Computed values

compound  case  theory  remark  result
gas-phase ligand exchange Pt(acac)2 + SiH(CH3)3 → PtH(acac) + Si(CH3)3(OC(CH3)(CHC(CH3)(O)))  acac: acetylacetonate  ωB97M-V//ωB97X-D3(BJ)  not checked against measurements  298 K enthalpy of the transition structure for elementary step 1 of 2 on the singlet PES relative to infinitely separated reactants 99.4 kJ mol⁻¹
anatase TiO2 (I41/amd) with Cl on 3.12% of the O sites (1.8×10²¹ cm⁻³)  periodic array of neutral dopants, at the undoped r2SCAN lattice, site symmetry m, no spin-orbit coupling  LAK on r²SCAN geometries  not checked against measurements  E_F − E_CBM of the pure host at equal electron concentration with a homogeneous compensating background charge 0.438 eV
transition state for inward diffusion of H at TiSi(210) with mixed Si/Ti termination  axes b < c < a, the most weakly bound atom of an adsorbed layer of 10.3 H atoms/nm² (10 per cell), with the others left on the surface, between its most stable site on the surface and that up to 2.15 Å deep  rev-vdW-DF2  the saddle leads to a state with another adatom moved  maximum host-atom displacement induced by all H atoms in the cell 0.31 Å; total strain energy of the substrate in the simulation cell, arising from all its H atoms 0.89 eV
zinc blende Al0.67Sc0.33N with Zn on 8.33% of the cation sites and Hf on 8.33% of the cation sites  stress-free, one quasi-random Al24Sc16Hf4Zn4N48 cell  PBEsol  not checked against measurements  ΔE relative to wurtzite 115.2 meV per formula unit